Calculated properties

Calculations on HfIn2Cl2Br4 (space group #12) with HSE06 yield a lattice parameter along the a axis of 12.79 Å, a unit-cell edge length b of 7.570 Å, a c of 7.715 Å, a ρ of 4.400 g/cc, an average nearest-neighbor distance of 2.725 Å and a conventional-cell β of 126.2 degrees.
With r2SCAN-L, we obtain for Te-site I (I_Te) in Nb5Te4 (space group #87) (1 in every 12 substituted) (remark: doubtful: it includes the strain energy of another functional's geometry) a substitutional energy of 0.1 eV.
With PET-MAD-S 1.6 (machine-learned potential), we obtain for InZnY2 (space group #123) a V/N of 25 Å³/atom.
With SCAN, we obtain for a neutral missing Pt atom (V_Pt) (site 4 of 4) in Pt9HfSc2 (space group #123) (24-atom simulation cell) an electronic DOS in a window of about ±0.4 eV centered on the Fermi energy of 0.458 states/eV per atom.